DFT results

[RPBE on rescaled rev-vdW-DF2 geometries] B diffusing inward at the Si-terminated C49-TiSi2(021) surface, axes a < c < b, 1.2 B atoms/nm², from its most stable site up to 2.37 Å deep to that 2.37 to 4.73 Å deep (remark: not checked against measurements; the real surface would probably be partly covered by its own adatoms; metastable, as a structure with a displaced host atom lies lower; the saddle leads to a state with a displaced host atom; not the effective barrier, as the route passes a lower minimum that would trap the atom): energy of the saddle point relative to the starting site, without zero-point energy = 0.97 eV
[RPBE on rescaled rev-vdW-DF2 geometries] outward diffusion of H at the Ni/Si-terminated NiSi(010) surface, axes b < a < c, the most weakly bound atom of an adsorbed layer of 10.4 H atoms/nm² (6 per cell), with the others left on the surface, from its most stable site 2.15 to 4.3 Å deep to that up to 2.15 Å deep (remark: not checked against measurements; not the effective barrier, as the route passes a lower minimum that would trap the atom): energy of the saddle point relative to the starting site, without zero-point energy = 0.20 eV
[BEEF-vdW on rescaled rev-vdW-DF2 geometries] F out-diffusion at the Co/Si-terminated CoSi2(110) surface, F coverage 4.9 atoms/nm² (4 per cell), most weakly bound atom moving from its most stable subsurface site (depth ≤ 2.15 Å) to its most stable surface site, the rest staying adsorbed (remark: not checked against measurements; metastable, as a structure with a displaced host atom lies over 1 eV lower; not the effective barrier, as the route passes a lower minimum that would trap the atom): energy of the saddle point relative to the starting site, without zero-point energy = 0.50 eV
[BEEF-vdW on rescaled rev-vdW-DF2 geometries] outward diffusion of P at the Al-terminated γ-TiAl(110) surface, indices of the four-atom cell, 1.5 P atoms/nm², from its most stable site 2.15 to 5 Å deep to that up to 2.15 Å deep (remark: not checked against measurements; metastable, as a structure with a displaced host atom lies over 1 eV lower; a whole plane shifted sideways, so it may depend on the slab's size; not the effective barrier, as the route passes a lower minimum that would trap the atom): energy of the saddle point relative to the starting site, without zero-point energy = 1.44 eV
[RPBE on rescaled rev-vdW-DF2 geometries] inward transport of atomic fluorine at the Al3Ti (110) facet terminated by aluminum, initial state: most stable subsurface site down to 2.15 Å, final state: most stable site 2.15–5 Å deep, moving atom: the most weakly adsorbed of 4 F per cell (5.7 nm⁻²), others remain adsorbed (remark: not checked against measurements; not the effective barrier, as the route passes a lower minimum that would trap the atom): energy of the saddle point relative to the starting site, without zero-point energy = 0.79 eV
[r2SCAN+rVV10 on rescaled rev-vdW-DF2 geometries] inward diffusion of F at hexagonal MoSi2(10-11) terminated by Si, 1.4 F atoms/nm², from the lowest-energy site within 2.15 Å below the surface to the lowest-energy site at a depth of 2.15–4.3 Å (remark: not checked against measurements; the saddle leads to a state with a displaced host atom; not the effective barrier, as the route passes a lower minimum that would trap the atom): energy of the saddle point relative to the starting site, without zero-point energy = 0.83 eV